Calculated properties

Crystal, Space group, Case, Theory, Remark, Bulk elastic modulus [GPa]
Zr2TiC2, #127, -, PET-OMAD-S (machine-learned potential), -, 188
Ti2WP2, #127, on the lattice of Ti2WB2, r2SCAN meta-GGA, -, 430
InTa3Bi5, #191, -, PET-OMat-S (machine-learned potential), -, 34
CrPt4CoP, #123, -, r2SCAN meta-GGA, doubtful, 208
Mn2B3, #194, -, PET-OMat-S (machine-learned potential), -, 289
ScTe2, #71, -, SevenNet-l3i5 (machine-learned potential), -, 43
ordered Si0.5Sn0.5, #156, -, DFT (PBEsol), -, 62
Rb2Pb3Te5, C2/m, -, PET-MAD-S 1.6 (machine-learned potential), -, 19
Rh4AgCu, #38, -, PET-OMat-S (machine-learned potential), -, 188
Rb2NaCoH6, #164, -, BEEF-vdW, -, 14
Sc4CAs2, I4/mmm, -, PET-OMat-S (machine-learned potential), -, 90
Hf4FeIr3, #139, -, r2SCAN meta-GGA, doubtful, 200
Bi3Te2S2, #12, -, PET-MAD-S 1.6 (machine-learned potential), doubtful: it relaxed to a cell whose proportions differ from the given one's by over 8%, 27
NiIr2Si2, #164, on the lattice of RuIr2Si2, DFT (PBEsol), -, 188
Cd3MgS2Te2, #25, -, r2SCAN meta-GGA, -, 49
BaZnC2O6, #166, -, MACE-MPA-0 (machine-learned potential), -, 74